Compound, System, Theory, Remark, Result
[CeF(H2O)7]³⁺ in aqueous solution, "eight-coordinate square antiprism, spin singlet", B3LYP-D4/C-PCM with no outer waters, -, Ce–F bond length 2.047 Å; shortest Ce–Ow bond distance 2.435 Å; longest Ce–OH2 bond length 2.474 Å
the aqueous cleavage of the Si-O bond of Si(OSiH3)F2-OSiH3 (a cluster model of SiO2) by HF, "1 further explicit water, etchant at 1 mol/L, associative path", ωB97M-V/C-PCM//B3LYP-D4, this method missed its lab check; the change with temperature is unreliable, per-bond log10 TST rate (rate in s⁻¹) for 1 M etchant at T = 80 °C 2.0